Simulation summary

- TiSi (Pnma), interstitial Br, Br takes a site of Si and pushes that atom out, under 1 bar of Br2, if no compound forms: RPBE on rescaled r²SCAN geometries (remark: not checked against measurements; the lowest interstitial has a host atom off its site, which may take a high barrier to reach; in the undisturbed crystal it would dissolve less, bind to vacancies more strongly and perhaps move faster; the small cell strains the interstitial, raising its energy) log₁₀ solubility of Br (Br/host atomic ratio) at 100 °C -92.7, log₁₀ solubility of Br (Br/host atomic ratio) at 400 °C -53.5, log₁₀ solubility of Br (Br/host atomic ratio) at 800 °C -35.3